- bare TiN (100) substrate, Cl atom (bonded to Ti of the surface) of the adsorbed product of the step BCl3 → BCl2* + Cl*, coverage = 0.86/nm2: r2SCAN on r2SCAN+rVV10 geometries (remark: the product may have lower forms) initial-state Bader charge of Cl (no core hole) -0.68 e, Bader charge of Cl with the core hole (hole charge included) -0.01 e, screening electrons gained by the adsorbate with the core hole (Bader count, which overstates charge transfer) 0.41
- bare Mo(110), Cl atom (bonded to Al, and to Mo of the surface) of intact adsorbed AlMeCl2, coverage 0.89 per nm²: r2SCAN on r2SCAN+rVV10 geometries (remark: at best metastable, as a reacted form is lower) initial-state Bader charge of Cl (no core hole) -0.77 e, Bader charge of Cl with the core hole (hole charge included) -0.13 e, screening electrons gained by the adsorbate with the core hole (Bader count, which overstates charge transfer) 0.68
- bare (0001) face of beta-Si3N4, Cl atom (bonded to Cl, and to Si of the surface) of intact adsorbed Cl2, coverage = 0.67/nm2: r2SCAN on r2SCAN+rVV10 geometries (remark: the surface is metastable, as it has a lower form; at best metastable, as a reacted form is lower; less sure, as electrons probably drifted into a level that the hole pulls down) Bader charge of Cl with the core hole (hole charge included) 0.24 e, screening electrons gained by the adsorbate with the core hole (Bader count, which overstates charge transfer) 0.52
- bare Pt(111), Cl atom (in Cl3MoO; bonded to Mo) of the adsorbed product of the step MoOCl4 → MoOCl3* + Cl*, coverage 0.94 per nm²: r2SCAN on r2SCAN+rVV10 geometries (remark: the program warned about the relaxation's electronic state; the product may have lower forms) initial-state Bader charge of Cl (no core hole) -0.50 e